Computed values

Hf2NbRe3 in Ama2 was studied in r²SCAN, where its mass per unit volume equals 15.72 g/cm^3, its decomposition energy ΔEd (compound minus competing phases) equals -11 meV/atom, its atomization energy per atom equals 7.36 eV/atom and its density of states at the Fermi energy equals 0.57 per eV per atom.